Within HSE12, calcium-site gadolinium (Gd_{Ca}) in Ca2Ru2O7 (I4_1/amd, tetragonal) (1 in 8) (remark: doubtful: the run may have ended in a false, metastable or unconverged electronic or spin state) is found to have a net spin moment of the cell of 4 μB.
Within DFT-PBEsol, a neutral gallium antisite on the cobalt site (Ga_{Co}) (next to 4 Ga and 4 Zn) in Co4ZnGa3 (P4/mmm, tetragonal) (32-atom cell) (remark: doubtful) is found to have a net spin moment of the cell of 0.998 μB.
A neutral vacancy on the bismuth sublattice (V_{Bi}) in SrBi2O6 (P6_3/mcm, hexagonal) (36-atom cell) was studied in optB86b-vdW, where its net spin moment of the cell equals 5 μB and its largest spin moment on one atom equals 0.684 μB.
A neutral Se-on-Ga antisite (site 1 of 4) in Ga4Al4Se7S (P3m1) (48-atom cell) was studied in RS-DDH (remark: doubtful), where its net spin moment of the cell equals 0.500 μB and its largest spin moment on one atom equals 0.150 μB.
Selenium-site sulfur (S_{Se}) in Y2MnSe4 (I4_1/amd, tetragonal) (1 in 16) was studied in r2SCAN+rVV10, where its net spin moment of the cell equals 20 μB and its largest spin moment on one atom equals 4.473 μB.
Within DFT-r2SCAN, a neutral vacancy on the oxygen sublattice (V_{O}) (next to 2 Ta) in K4Ta3NbO12 (Im-3m, cubic) (40-atom cell) (remark: doubtful: the moment doesn't fit the electron count, so bands are partly filled on this k-mesh) is found to have a net spin moment of the cell of 1.292 μB and a largest spin moment on one atom of 0.083 μB.
Calcium-site cerium (Ce_{Ca}) in cubic CaSiO3 perovskite (1 in 8) was studied in DFT-r2SCAN (remark: doubtful), where its net spin moment of the cell equals 1.447 μB and its largest spin moment on one atom equals 1.250 μB.
Within DFT-r2SCAN, a neutral vacancy on the indium sublattice (V_{In}) (site 2 of 2) in ZnIn2TiO6 (R3, rhombohedral) (40-atom cell) is found to have a net spin moment of the cell of 3 μB and a largest spin moment on one atom of 0.596 μB.
Within r2SCAN+rVV10, a neutral vacancy on the sulfur sublattice (V_{S}) (site 2 of 3) in BeLa3CrS7 (P6_3, hexagonal) (24-atom cell) (remark: not the ground state) is found to have a net spin moment of the cell of 8 μB and a largest spin moment on one atom of 3.383 μB.
Within DFT-r2SCAN, V substituting for Si in sillimanite (Al2SiO5) (Pnma) (1 in 4) is found to have a net spin moment of the cell of 1 μB and a largest spin moment on one atom of 0.758 μB.
Tantalum-site magnesium (Mg_{Ta}) in trirutile Ta2VO6 (1 in 8) was studied in DFT-PBEsol (remark: not the ground state), where its net spin moment of the cell equals 9 μB and its largest spin moment on one atom equals 1.676 μB.
Magnesium-site hafnium (Hf_{Mg}) in spinel MgV2O4 (Fd-3m, cubic) (1 in 4) was studied in DFT-HSE06 (remark: not the ground state), where its net spin moment of the cell equals 18 μB and its largest spin moment on one atom equals 2.299 μB.